Simulation summary

crystal; system; method; remark; binding energy relative to the solute's most stable bulk Ru site, negative when bound [eV]
interstitial O at the (8 -9 1 5)/(4 -3 -1 -15) asymmetric grain boundary (86°) of hcp Ru; position 120 in the MLIP stability order of 143 sites (most stable = 1), coverage of 0.97 solute atoms per nm²; PBEsol; "not checked against measurements; the solute changed the boundary's structure"; -0.55